* H-doped Σ9 (114)[1-10] symmetric tilt grain boundary in fcc Rh, interstitial, 3.26 solute atoms per nm²: r2SCAN shortest H-Rh distance 1.79 Å, Bader charge of the H solute -0.12 e, expansion normal to the boundary, relative to the clean one 0.06 Å